monoclinic ZnCdIn2Ga2Se4Te4 [C2, monoclinic] / B3LYP (remark: doubtful: it includes the strain energy of another functional's geometry) / mixing energy relative to CdInGaSe2Te2 and ZnInGaSe2Te2 in the C2 structure: 3.340 meV per atom